DFT results

Compound, Space group, System, Theory, Remark, Result, measured
LaAuSO2, P2_1, "-3.6% biaxial strain in the (001) plane, other dimensions held", G0W0+BSE, doubtful, Eb^exc of the direct-exciton ground state 0.797 eV; energy of the lowest optically active exciton 2.483 eV, -
LiAg3In2Cl6, C2, -, HSE06+BSE, -, Eb^exc of the direct-exciton ground state 0.595 eV; n_BSE(589 nm) 2.302, -
hafnium titanate, I4_1/amd, -, HSE06+BSE, -, Eb^exc of the direct-exciton ground state 0.497 eV; n_BSE(589 nm) 2.246, "HfTiO4 (orthorhombic, Pbcn): refractive index = 2.2 (film, at 550 nm, annealed, XPS Hf:Ti 0.38:0.62)"
MgGeP2O8, C2/m, -, HSE06+BSE, -, Eb^exc of the direct-exciton ground state 0.927 eV; n_BSE(589 nm) 1.744, -